| Compound | Symmetry | System | Method | Result |
|---|---|---|---|---|
| Sc2RhCu | Fm-3m | - | HSE06 | second-order elastic constant C44 44.00 GPa; Poisson's ratio from the Hill-averaged bulk and shear moduli 0.343; vL (polycrystal) 5.231 km s⁻¹; transverse elastic wave velocity in the polycrystal 2.558 km s⁻¹; elastic-constant Debye temperature TD 333.2 K |
| MnCo2 | Fd-3m | in the unit cell of TiCo2 | PBEsol | second-order elastic constant C44 91.78 GPa; highest spin moment of any atom 3.367 μ_B; Poisson's ratio from the Hill-averaged bulk and shear moduli 0.331; vL (polycrystal) 5.720 km s⁻¹; transverse elastic wave velocity in the polycrystal 2.872 km s⁻¹; elastic-constant Debye temperature TD 422.6 K |